Zn substituted for Si at the (131) twin boundary in TiSi2 (C54 structure), 1.37 solute atoms per nm², with a the shortest axis and c the longest | DFT (r2SCAN) | shortest zinc-silicon distance: 2.48 Å | shortest zinc-titanium distance: 2.53 Å | Bader charge on the zinc solute: -0.30 e | segregation-induced normal expansion of the grain boundary, relative to the undecorated boundary: -0.04 Å